Crystal & Symmetry & System & experimental value & Theory & Calculated band gap [eV] \\
\hline
Hf$_{5}$Ti$_{5}$Nb$_{2}$ & Pm, monoclinic & 1 + 1 superlattice & - & MS2 & 0.0 \\
zinc-blende gallium nitride & - & - & band gap 3.3 eV (zincblende, 0 K, direct) & PBEsol0 & 3.5 \\